TaTiSi2 (010) (space group Cmmm, orthorhombic), film 11.1 angstroms in thickness
functional: PBE
E_vac − EF: 4.02 eV

HfPd2 (space group I4/mmm), (110) surface, 12.1 Å film
functional: PET-OMat-S (machine-learned potential)
surface energy γ: 1.44 J/m^2

ordered ZnS0.5Se0.5 (10-10) (space group P63mc, hexagonal), film 3.4 angstroms in thickness
functional: HSE06@PBE
valence band maximum below the vacuum level: 6.54 eV

TaSi2, (0001) film, about 9 Å thick, with As for the outermost Si
functional: PBEsol
remark: doubtful
D(E) averaged from about 0.2 eV below to about 0.2 eV above EF: 0.307 states/eV per atom

Hf3TaSSe7 (space group Cm), sheet, 2 layers
functional: PBE+D3(BJ)
energy of cleavage: 0.49 J/m^2

HfZrTi4N6 (space group C2, monoclinic)
functional: MACE-MPA-0 (machine-learned potential)
VRH shear modulus G: 131.7 GPa
aggregate Young's modulus Y (VRH): 336.2 GPa
highest Γ-point phonon frequency of the simulation cell: 619.6 cm-1
energy relative to the composition-weighted average of HfTi2N3 and ZrTi2N3 in their C2/c forms: -0.278 meV/atom
VRH Poisson's ratio: 0.277
speed of sound (longitudinal, polycrystalline): 7.694 km/s

YScSi2O7 (space group C2, monoclinic), nitrogen substituting for oxygen (site 4 of 4), doped with 7.14% nitrogen
functional: PBE
total magnetic moment per cell: 1 μB
largest local magnetic moment (spin contribution): 0.903 μB

GaBAs2 (space group R3m), (11-20) surface, 7.5 Å film
functional: PBE
valence band maximum below the vacuum level: 5.00 eV

ordered Hf0.5Ti0.5Si2 (space group Amm2, orthorhombic), neutral titanium-on-silicon antisite (site 4 of 4), supercell size: 30 atoms, reference: pure elements
functional: PBEsol
formation energy E_f: 1.31 eV

rhombohedral BiAlO3 (11-20) (space group R3c, rhombohedral), film 8.0 angstroms in thickness
functional: PBEsol
electron affinity: 3.56 eV

ordered GaAs0.5Sb0.5 (11-20) (space group P3m1, trigonal), film 6.3 angstroms in thickness
functional: vdW-DF2
electron affinity: 4.57 eV

gamma-TaNO (001), film 19.2 angstroms in thickness
functional: PBE
electron affinity: 4.25 eV